Within PBEsol, CrAg₈ (I4/mmm) is found to have a D(E) averaged from about 0.2 eV below to about 0.2 eV above EF of 0.307 states/eV per atom, a spin polarisation in the vicinity of the Fermi level of -10.04 %, a Voigt–Reuss–Hill shear modulus of 35.60 GPa, a Hill Young's modulus EH of 96.93 GPa, a C11 of 177.3 GPa and a C12 of 68.29 GPa.
a (100)-oriented CuGaAl surface (P4/nmm) (16.3 Å thick film) was studied in optB88-vdW, where its D(E) averaged from about 0.2 eV below to about 0.2 eV above EF equals 0.345 states/eV per atom.
Within HSE06, a (110)-oriented Rh₂CuAl surface (Fm3̄m) (8.3 Å thick film) is found to have a D(E) averaged from about 0.2 eV below to about 0.2 eV above EF of 0.439 states/eV per atom.
Within HSE06, a (112̄0)-oriented CoCu₂Al₃ surface (P3m1) (8.2 Å thick film) is found to have a D(E) averaged from about 0.2 eV below to about 0.2 eV above EF of 0.267 states/eV per atom, a spin polarisation in the vicinity of the Fermi level of -2.89 % and a largest atomic spin magnetic moment of 1.821 μB.
SrZn₂InGa (Imm2) was studied in r2SCAN, where its D(E) averaged from about 0.2 eV below to about 0.2 eV above EF equals 0.325 states/eV per atom.
a (010)-oriented MnCu₂Zn₆ surface (C2/m) (3.8 Å thick film) was studied in r2SCAN (remark: not the ground state), where its D(E) averaged from about 0.2 eV below to about 0.2 eV above EF equals 0.458 states/eV per atom and its largest atomic spin magnetic moment equals 4.232 μB.
Within r2SCAN, the (100) surface of Sn2HgBi2 (P4/mbm) (12.9 Å film) is found to have a D(E) averaged from about 0.2 eV below to about 0.2 eV above EF of 0.261 states/eV per atom.
Within MS1, a (101̄0)-oriented Ta₂NbC₃ surface (P3̄m1) (5.4 Å thick film) is found to have a D(E) averaged from about 0.2 eV below to about 0.2 eV above EF of 0.355 states/eV per atom.
Within rev-vdW-DF2, a (001)-oriented Hf₄VC₅ surface (I4/mmm) (11.2 Å thick film) is found to have a D(E) averaged from about 0.2 eV below to about 0.2 eV above EF of 0.273 states/eV per atom.
Within r2SCAN, a (100)-oriented YIrZn surface (Cmcm) (4.1 Å thick film) is found to have a D(E) averaged from about 0.2 eV below to about 0.2 eV above EF of 0.399 states/eV per atom.
A slab model of the (110) surface of Co₂PtAl₃ (~8 Å thick, indexed on the ordered crystal's axes, outermost Al replaced by Si) was studied in HSE06, where its D(E) averaged from about 0.2 eV below to about 0.2 eV above EF equals 0.170 states/eV per atom, its spin polarisation in the vicinity of the Fermi level equals 46.26 % and its largest atomic spin magnetic moment equals 1.390 μB.
Within optPBE-vdW, LaRuSn₃ (I4mm) is found to have a D(E) averaged from about 0.2 eV below to about 0.2 eV above EF of 0.442 states/eV per atom.
a (110)-oriented SrMg₂Au surface (Cmcm) (12.3 Å thick film) was studied in HSE06, where its D(E) averaged from about 0.2 eV below to about 0.2 eV above EF equals 0.601 states/eV per atom.
A slab model of the (101̄0) surface of Sc₃Pt₂Ga₃ (~12 Å thick, indexed on the ordered crystal's axes, outermost Pt replaced by Pd) was studied in r2SCAN (remark: doubtful), where its D(E) averaged from about 0.2 eV below to about 0.2 eV above EF equals 0.531 states/eV per atom.
Within PBEsol, a (112̄0)-oriented Ti₂NbMoC₄ surface (R3̄m) (6.1 Å thick film) is found to have a D(E) averaged from about 0.2 eV below to about 0.2 eV above EF of 0.523 states/eV per atom.
Within HSE06, a (101)-oriented Pd₂Al surface (I4/mmm) (14.1 Å thick film) (remark: doubtful) is found to have a D(E) averaged from about 0.2 eV below to about 0.2 eV above EF of 0.327 states/eV per atom.
Within r²SCAN+SOC, CaNiGa2 (Cmcm) is found to have a D(E) averaged from about 0.2 eV below to about 0.2 eV above EF of 0.438 states/eV per atom.
a (110)-oriented Ti₂TaBi surface (P4/mmm) (7.4 Å thick film) was studied in PBEsol, where its D(E) averaged from about 0.2 eV below to about 0.2 eV above EF equals 1.202 states/eV per atom.
Within HSE06, BaZn2AlGe (I4mm) is found to have a D(E) averaged from about 0.2 eV below to about 0.2 eV above EF of 0.276 states/eV per atom.
Within r2SCAN, a (100)-oriented Pd₅In₂Ge surface (Pbam) (8.4 Å thick film) is found to have a D(E) averaged from about 0.2 eV below to about 0.2 eV above EF of 0.369 states/eV per atom.
Within r2SCAN, the (001) surface of TaNbGe (Pnma) (12.7 Å film) is found to have a D(E) averaged from about 0.2 eV below to about 0.2 eV above EF of 0.544 states/eV per atom.
The (10-10) surface of ZrPdSi (P-62m) (17.1 Å film) was studied in PBEsol, where its D(E) averaged from about 0.2 eV below to about 0.2 eV above EF equals 0.566 states/eV per atom.
a (112̄0)-oriented Mo₃MnAl₂C₂ surface (P3m1) (7.4 Å thick film) was studied in PBEsol, where its D(E) averaged from about 0.2 eV below to about 0.2 eV above EF equals 0.667 states/eV per atom, its spin polarisation in the vicinity of the Fermi level equals -11.55 % and its largest atomic spin magnetic moment equals 2.377 μB.
Within r2SCAN, a 2D slab of NbSiSe (P4/nmm) (2 layers thick) is found to have a D(E) averaged from about 0.2 eV below to about 0.2 eV above EF of 0.379 states/eV per atom.